DFT results

Calculations on Ca4Te3S [P4/mmm] with r2SCAN+rVV10 yield a density ρ of 4.00 g/cm³, an energy above the lowest-energy combination of other phases of 61 meV per atom and an energy of cohesion of 4.44 eV atom⁻¹. Calculations on MnCoSi2 [P21] with r2SCAN yield a density ρ of 6.36 g/cm³, an energy above the lowest-energy combination of other phases of 53 meV per atom, an energy of cohesion of 4.67 eV atom⁻¹ and a DOS at E_F of 0.30 per eV per atom. With r2SCAN, we obtain for Cs3LaI6 [P42/m] a density ρ of 4.25 g/cm³, an energy above the lowest-energy combination of other phases of -27 meV per atom and an energy of cohesion of 3.17 eV atom⁻¹. Calculations on SrSb2O4 [C2/m] with r2SCAN+rVV10 yield a density ρ of 5.21 g/cm³, an energy above the lowest-energy combination of other phases of 2 meV per atom and an energy of cohesion of 4.73 eV atom⁻¹. With r2SCAN, we obtain for MnCoGa [P4/nmm] a density ρ of 8.15 g/cm³, an energy above the lowest-energy combination of other phases of 40 meV per atom, an energy of cohesion of 3.81 eV atom⁻¹ and a DOS at E_F of 0.44 per eV per atom. Calculations on MoNiP [P-62m] with r2SCAN yield a density ρ of 8.47 g/cm³, an energy above the lowest-energy combination of other phases of -43 meV per atom, an energy of cohesion of 5.14 eV atom⁻¹ and a DOS at E_F of 0.79 per eV per atom. Experiment gives it a density of 8.26 g/cm³ (ordered Fe2P (C22) type, measured density). Calculations on Cr3Si-type Nb3Pt with r2SCAN yield a density ρ of 11.37 g/cm³, an energy above the lowest-energy combination of other phases of -15 meV per atom, an energy of cohesion of 6.68 eV atom⁻¹ and a DOS at E_F of 1.36 per eV per atom. In the lab, it shows a density of 11.5 g/cm³. Calculations on InAsO3 [R3m] with r2SCAN+rVV10 yield a density ρ of 5.14 g/cm³, an energy above the lowest-energy combination of other phases of 50 meV per atom and an energy of cohesion of 4.38 eV atom⁻¹. With r2SCAN, we obtain for ordered V3As0.2P12.8 [C2] a density ρ of 3.50 g/cm³, an energy above the lowest-energy combination of other phases of 24 meV per atom, an energy of cohesion of 4.01 eV atom⁻¹ and a DOS at E_F of 0.11 per eV per atom. Calculations on K2Ca2(CO3)3 [R3] with r2SCAN+rVV10 yield a density ρ of 2.73 g/cm³, an energy above the lowest-energy combination of other phases of 9 meV per atom and an energy of cohesion of 5.73 eV atom⁻¹. Calculations on Sc7V9O24 [P1] with r2SCAN yield a density ρ of 4.37 g/cm³, an energy above the lowest-energy combination of other phases of 28 meV per atom and an energy of cohesion of 6.61 eV atom⁻¹. With r2SCAN+rVV10, we obtain for Cu2SiTe3 [Cc] a density ρ of 5.82 g/cm³, an energy above the lowest-energy combination of other phases of 21 meV per atom and an energy of cohesion of 3.52 eV atom⁻¹. In the lab, Cu2SiTe3 (cubic or tetragonal) shows a density of 5.47 g/cm³ (300 K).